Calculated properties

Ca and Ti co-doped wurtzite Al0.67Sc0.33N (8.33% and 8.33% of cation sites, respectively) (zero stress, single Al24Sc16Ti4Ca4N48 SQS, monodomain state) was studied in DFT (r2SCAN) (remark: the same calculation in r2SCAN+rVV10 missed its lab check; uncertain, as one strain is very soft; functionals disagree widely), where its piezoelectric constant d33 equals 36.1 pm/V.
Within RPBE, an isolated Zr atom on Ru(0001) precovered with 1 ML of fcc-site H (remark: the same calculation in r2SCAN+rVV10 missed its lab check on barriers; it may sink or react before it hops) is found to have a hopping diffusion barrier in the easiest direction of 0.523 eV.
Within ωB97M-V/C-PCM//B3LYP-D4, the reaction of Br2 with Ge(OH)2(GeH3)2 in water to give GeH3Br and GeBr(OH)2(GeH3) (1 M undissociated species in pure water, implicit solvent only) (remark: checked against only a few measurements) is found to have a Gibbs energy of reaction at 25 °C of -246.0 kJ/mol.
Within r²SCAN-D4//ωB97X-D3(BJ), the gas-phase reaction of PtCl2(CO)2 with SiHCl3 giving the oxidative-addition product PtH(SiCl3)Cl2(CO)2 (remark: the same calculation in ωB97M-V missed its lab check on activation energies) is found to have an activation enthalpy at 298 K (from separated reactants, singlet path) of 117.2 kJ/mol.
Within rev-vdW-DF2 on r²SCAN+rVV10 geometries, the reaction Si-H + H2 → Si-H + H2 of one molecule with one Si-H bond in silicon-rich amorphous SiN:H network in which H makes up 13% of the atoms (Si52N56H16 cell) (for a 1.49 Å Si–H bond picked as representative, Si environment 1 H + 1 N + 2 Si, leaving H attached to 1 Si) (remark: the same calculation in r2SCAN+rVV10 missed its lab check on reaction energies; the glass is a bond-switching model; an exchange, so it measures only a rearrangement of the glass) is found to have a reaction energy (from the free gas and the empty glass, with the by-product removed to the gas, negative if favourable) of 0.00 eV.
Intact adsorbed GeH4 on fluorinated (001) surface of monoclinic HfO2 with a bridging F coverage of 7.6 nm⁻² (areal coverage of 0.95 per square nanometer) was studied in r²SCAN on r²SCAN+rVV10 geometries (remark: one of several forms of this termination; the surface is metastable, as it has a lower form), where its shift of the vacuum level by the adsorbate (relative to the adsorbate-free surface) equals -0.46 eV.
a shorted capacitor of polar (Pca21) ZrO2 (111) between Ru(0001) electrodes (6 cation planes thick, hcp Ru strained to fit the film, abrupt single-domain model, polarization counted from cubic fluorite, with 1 O removed for each outermost cation at its top interface, polarized toward the top interface) was studied in r²SCAN+rVV10 (remark: not checked against measurements), where its shift of the top interface's electron barrier from the stoichiometric interface's equals -0.67 eV.
Within DFT (r2SCAN), cleavage along a (111) plane doped with Al at Cu sites in copper (Cu) (Fm-3m) (Γ_Al = 18.09 nm⁻² (1 per primitive 2D cell), cell charge q = 0, cleavage between atomic planes spaced by 2.06 Å, pre-cleavage state with Al in the host) is found to have a Bader charge of Al of 0.66 e, a shortest Al-Al distance of 2.527 Å and an expansion normal to the sheet of 0.14 Å.
Within G0W0@ωB97X-D3(BJ)//ωB97X-D3(BJ), gaseous SnCl4(OH2) (name: aquatetrachlorotin) (remark: not checked against measurements) is found to have a binding energy of occupied level 2 (counted from the highest, with levels of like energy grouped) of 12.1 eV, a binding energy of occupied level 3 (counted from the highest, with levels of like energy grouped) of 12.3 eV, a binding energy of occupied level 4 (counted from the highest, with levels of like energy grouped) of 12.5 eV, a binding energy of occupied level 5 (counted from the highest, with levels of like energy grouped) of 13.0 eV, a binding energy of occupied level 6 (counted from the highest, with levels of like energy grouped) of 14.1 eV and a binding energy of occupied level 7 (counted from the highest, with levels of like energy grouped) of 14.2 eV.
Within r²SCAN ΔSCF on r²SCAN+rVV10 geometries, a Co atom (in C12H10Co2O6; bonded to 4 C and Co, and to 2 Mo of the surface) of reacted dicobalt hexacarbonyl tert-butylacetylene (rearranged) on O-covered Mo(110) (0.50 ML, threefold sites, 2×1) (areal coverage of 0.55 per square nanometer) (remark: its lab check passed, but had no case like this; its calibration, in a metal, may not carry over; other products may be lower; less sure for a transition metal in a compound) is found to have a core-level Co 2p3/2 binding energy (from the Fermi level, calibrated to one measured line) of 779.87 eV.
A C atom (bonded to H, C and 2 Co, and to Al of the surface) of intact adsorbed dicobalt hexacarbonyl tert-butylacetylene on bare RuAl(110) (coverage 1.00 per nm²) was studied in r²SCAN on r²SCAN+rVV10 geometries (remark: partly dissociated, with a bond stretched by over 18%; at best metastable, as a reacted form is lower), where its Bader charge of C (ground state) equals -0.70 e, its Bader charge of C (with the core hole, counting its charge) equals -1.37 e and its adsorbate's gain of Bader electrons with the core hole (which overstates the charge transfer) equals 0.92.
an isolated slab with 5 metal-atom layers built from bulk P42/nmc Hf0.5Zr0.5O2 in the (101) orientation (Miller indices referred to a 3.6 × 3.6 × 5.2 Å cell, alternating Hf and Zr planes, 1 HF adsorbed per 45 Å² cell on each surface) was studied in r²SCAN on r²SCAN+rVV10 geometries (remark: not checked against measurements; the bare film is only metastable), where its energy change from the bare film (per HF taken up, negative if favorable) equals -2.344 eV.
An O atom (bonded to 3 In and 1 Ga; to 2 In and 1 Ga without the defect; 3.69 Å from the defect) at interstitial H (charge +1; as a hydroxyl; nearest metals In at 2.3 Å, Ga at 2.4 Å, Ga at 2.7 Å, In at 3.0 Å and In at 3.2 Å) in amorphous In-Ga-O with In:Ga = 2:1 was studied in LAK on r²SCAN geometries (remark: such values missed their lab check; a learned potential made the glass), where its quadrupole coupling C_Q of ¹⁷O equals 3.78 MHz.
Within DFT-PBEsol, polar orthorhombic (Pca21) ZrO2 with Zn on 3.12% of the cation sites and compensating vacancies on 1.56% of the O sites (film orientation (111), biaxial strain +2%, one Zr31ZnO63 SQS, switching path: uniform, via Pbcm, oxygen through the cation planes) (remark: not checked against measurements) is found to have a switching barrier of 140.3 meV per formula unit, an energy of the reversed state relative to the start, with the dopants left in place of -2.0 meV per formula unit and a spontaneous polarization (half the charge switched along c) of 70.0 μC/cm².
Within r²SCAN with half a core hole, an O atom (neighbours Ga at 1.83 Å (which has 4 O), Ga at 1.85 Å (4 O), Zn at 1.98 Å (4 O)) in amorphous Ga-Zn-O with Ga:Zn = 2:1 (no defects, quench #6, broadening = 1 eV, energy calibrated to expt. ZnO peak) (remark: such values missed their lab check; a learned potential made the glass) is found to have an onset of the O K-edge absorption (where the cross-section reaches 0.25 Mb) of 532.73 eV, a centroid of the O K-edge absorption (over 528 to 548 eV) of 539.27 eV, a peak energy of the O K-edge absorption (1st of 2 peaks) of 537.0 eV and a peak energy of the O K-edge absorption (2nd of 2 peaks) of 542.6 eV.
An H on metal at an O vacancy holding one H (charge +1) in a-InGaZnO (In:Ga:Zn = 2:1:1) was studied in DFT (r2SCAN) (remark: such values missed their lab check, which had only other elements; a learned potential made the glass; some sites include a lasting rearrangement of the glass), where its size of the quadrupole coupling C_Q of ²H (mean over 24 sites) equals 0.052 MHz, its size of the quadrupole coupling C_Q of ²H (lowest of 24 sites) equals 0.021 MHz, its size of the quadrupole coupling C_Q of ²H (highest of 24 sites) equals 0.084 MHz, its scatter (1σ) of the size of the quadrupole coupling C_Q of ²H (over 24 sites) equals 0.017 MHz and its size of the quadrupole coupling C_Q of ²H (mean over the 4 sites where it's bonded to 2 In) equals 0.048 MHz.
the short-circuited Pt/o-Hf0.5Zr0.5O2/Pt heterostructure (polar Pca2_1 phase, all layers (111)-oriented) (6 cation planes thick, ordered alloy, fcc Pt strained to fit the film, abrupt single-domain model, polarization counted from cubic fluorite, polarized from bottom to top, with one O vacancy just above cation plane 4 from the bottom (by its place in the cubic fluorite), on a site that is threefold in the bulk, one per 45 Å², neutral cell, planes counted from the interface that the polarization points away from) was studied in r²SCAN+rVV10 (remark: not checked against measurements; an electrode reconstructed; the defect may be spread over several sites), where its out-of-plane polar cation-anion offset in cation plane 1 equals -0.17 Å, its out-of-plane polar cation-anion offset in cation plane 2 equals -0.10 Å, its out-of-plane polar cation-anion offset in cation plane 3 equals -0.08 Å, its out-of-plane polar cation-anion offset in cation plane 4 equals 0.07 Å, its out-of-plane polar cation-anion offset in cation plane 5 equals 0.20 Å and its out-of-plane polar cation-anion offset in cation plane 6 equals 0.28 Å.
the transition state in the aqueous cleavage of the Si-F bond of Si(SiH3)3-F (a cluster model of silicon after a halogen's etch) by water (no further explicit waters, etchant at 1 mol/L, direct path with no adduct; at this point: Si-O forms, Si-F breaks and H transfer) was studied in ωB97M-V/SMD//B3LYP-D4, where its Si-F Wiberg bond order (bond to the leaving group) equals 0.18, its intrinsic atomic orbital charge on the central Si equals 0.52 e, its intrinsic atomic orbital charge on the leaving F equals -0.73 e and its Si-O Wiberg bond order (forming bond) equals 0.51.
An O vacancy (charge +2; 6.2 Å into the amorphous HfO2 from the interface; nearest its centre are O at 2.3 Å, O at 2.3 Å and O at 2.4 Å) in a stack of a-HfO2/ML-WS2 was studied in PBEsol on HSE06+D3(BJ) geometries (remark: atoms' shifts narrowly missed their lab check; one small model of the interface; includes a wider rearrangement of the stack), where its initial-state O 1s binding-energy shift caused by the defect (one atom 2.7 Å from the defect's centre, the higher in value of 2 sorts there) equals 0.44 eV, its initial-state Hf 4f binding-energy shift caused by the defect (one atom 2.7 Å from the defect's centre, the lower in value of 2 sorts there) equals -0.10 eV, its initial-state Hf 4f binding-energy shift caused by the defect (one atom 2.7 Å from the defect's centre, the higher in value of 2 sorts there) equals 0.11 eV, its initial-state O 1s binding-energy shift caused by the defect (one atom 2.8 Å from the defect's centre) equals 0.42 eV, its initial-state Hf 4f binding-energy shift caused by the defect (one atom 3.0 Å from the defect's centre) equals 0.22 eV and its initial-state O 1s binding-energy shift caused by the defect (one atom 3.5 Å from the defect's centre, the lower in value of 2 sorts there) equals 0.15 eV.
Within binary-encounter-Bethe (BEB) theory on G0W0 levels//ωB97X-D3(BJ), gaseous Ga(NHMe)3 (name: tris(methylamido)gallium) (remark: this method missed its lab check) is found to have a peak total electron-impact ionization cross section of 20.4 Å².
the post-reaction complex for the gas-phase ligand metathesis WO(CH3)3Cl + Al(CH3)3 → WO(CH3)4 + Al(CH3)2Cl (singlet spin state) was studied in r²SCAN-D4//ωB97X-D3(BJ) (ωB97X-V for some structures) (remark: not checked against measurements), where its enthalpy at 298 K relative to the separated reactants equals -130.2 kJ/mol.
Within rev-vdW-DF2, the reaction AlH3(N(CH3)3)* → AlH2(N(CH3)3)* + H* on Al-terminated θ-CuAl2(001) precovered with 0.5 iPr-amd per nm² (1.83 nm² cell, iPr-amd: N,N'-diisopropylacetamidinate) (remark: this method missed its lab check on clean surfaces' barriers) is found to have an activation barrier from the adsorbed reactant of 0.64 eV and an energy of the transition state relative to the gas-phase reactant of -1.01 eV.
A substitutional Au atom complexed with a substitutional Te atom in diamond cubic silicon (charge -1, atom: Te with 3 Si at 2.57 Å and 1 Au at 2.71 Å, part of the defect) was studied in r²SCAN ΔSCF (remark: such values missed their lab check, which had only other elements; one k-point can split like atoms by about 0.3 eV), where its core-level Te 3d binding-energy shift (relative to Te on Si's site at charge +2) equals -1.40 eV, its initial-state part of the Te 3d shift (relative to Te on Si's site at charge +2) equals -1.45 eV and its final-state (screening) part of the Te 3d shift (relative to Te on Si's site at charge +2) equals 0.05 eV.
The band of the bend of OH bonded to Mo (one mode per cell) at the reacting site before the step O-MoCl3(OH)* + H2O → O-MoCl2(OH)2* + HCl (earlier: MoCl5 binds at O-H and loses Cl as HCl, then H2O replaces the grafted group's Cl with OH, releasing HCl) on α-cristobalite SiO2(101) slab bearing 4.9 single silanols (≡Si-OH) per square nanometer of surface (simulation cell of 1.6 nm²) was studied in rev-vdW-DF2 (remark: such values missed their lab check in r2SCAN+rVV10), where its harmonic wavenumber equals 1109 cm-1.
A substitutional Ge impurity at the Al site complexed with an O interstitial in alpha-alumina (R-3c) (charge 0, spin 1/2, about C1 symmetry, nucleus: O with 1 Ge at 1.84 Å, 1 O at 1.85 Å and 2 Al at 1.90 to 2.02 Å, part of the defect, 1.85 Å from the atom with the most spin) was studied in PBEsol on HSE06 geometries (remark: this charge is never the stable one), where its isotropic ¹⁷O hyperfine coupling a equals -51.2 MHz, its axial ¹⁷O hyperfine coupling b (A∥ = a + 2b) equals -72.6 MHz, its quadrupole coupling eQVzz/h of ¹⁷O equals 4.80 MHz and its net spin on the atom (in its Voronoi cell) equals 0.415 electrons.
Within hybrid DFT (HSE06), a substitutional Mg impurity at the Si site complexed with F in an interstitial position in 4H-silicon carbide (P63mc) (4H polytype, charge +1, spin 1, on the quasi-cubic site of Si, about Cs symmetry, nucleus: Si with 4 C at 1.85 to 1.89 Å, 1.85 Å from the atom with the most spin, mean of 2 alike, the lower in isotropic coupling's size of 2 such) is found to have a net spin on the atom (in its Voronoi cell) of 0.000 electrons, a net s spin on the atom (in its PAW sphere) of -0.003 electrons, a net p spin on the atom (in its PAW sphere) of -0.008 electrons and a net d spin on the atom (in its PAW sphere) of 0.009 electrons.
Within RPBE molecular dynamics, one impact of a neutral 25 eV Kr atom on chlorine-terminated Si0.5Ge0.5 (100) in the 2×1 reconstruction with singly capped dimer atoms (straight down the normal, aimed 0.53 Å off the Cl atom sitting 2.0 Å above the top and 1.22 Å off the Ge atom at the top, slab at 0 K) (remark: not checked against measurements; one trajectory, not a mean) is found to have a kinetic energy of the reflected Kr of 1.47 eV and a share of its energy that the reflected Kr keeps of 5.9 %.
Within B3LYP-D4/C-PCM with 12 explicit outer waters, [Ce(C2O4)2(H2O)5](aq) (capped square antiprismatic, singlet, ligand bound by 4 carboxyl O; ligand, in any protonation state: oxalate) is found to have a mean bond length from Ce to the ligand's carboxyl O of 2.354 Å, a mean bond length from Ce to water of 2.533 Å, a number of hydrogen bonds donated to the outer waters of 8 and a number of hydrogen bonds accepted from the outer waters of 6.
the gas-phase dissociation ScCl3(NMe3)⁻ → ScCl3⁻ + NMe3 was studied in ωB97M-V//ωB97X-D3(BJ) (remark: not checked against measurements), where its dissociation energy at 0 K equals 0.46 eV.
Within DFT (r2SCAN), interstitial O in amorphous In-Ga oxide (In:Ga = 1:1) (at a site where it rests at charge 0 as a peroxide ion, with O bonded to Ga at 1.89 Å, In at 2.21 Å, and O bonded to In at 2.15 Å, Ga at 2.27 Å, In at 2.37 Å) (remark: a learned potential made the glass; not checked against measurements, and a related check on crystals missed; one site in one model) is found to have a transition level above valence band (0/-2) of 0.45 eV.
Within r²SCAN ΔSCF on r²SCAN+rVV10 geometries, a surface Ta atom (bonded to 5 N and H, and to C of the adsorbate; 0.6 Å below the adsorbate-free surface's top heavy atom; one of 2 alike) beside intact adsorbed AlEt3 on clean, distorted cubic TaN(100) surface (areal coverage of 0.65 per square nanometer) (remark: its lab check passed, but had no case like this; the thin slab distorts; the surface is metastable, as it has a lower form; the slab is probably too thin, so it may be 0.4 eV off) is found to have a core-level Ta 4f7/2 binding-energy shift (relative to the substrate's own line) of -0.15 eV, an initial-state part of the Ta 4f7/2 shift (relative to the substrate's own line) of -0.25 eV and a final-state (screening) part of the Ta 4f7/2 shift (relative to the substrate's own line) of 0.10 eV.
Within LAK on r²SCAN geometries, a Zn atom (bonded to 4 O; 3.61 Å from the defect) at an O vacancy holding two H (charge +2; as one H on metal and a hydroxyl; the missing O was bonded to 1 In and 3 Zn; nearest metals Zn at 1.9 Å, Zn at 2.0 Å, In at 2.2 Å, Zn at 2.2 Å and Zn at 2.8 Å) in amorphous In-Zn-O with In:Zn = 1:2 (remark: such values missed their lab check; a learned potential made the glass) is found to have a quadrupole coupling C_Q of ⁶⁷Zn of 37.1 MHz.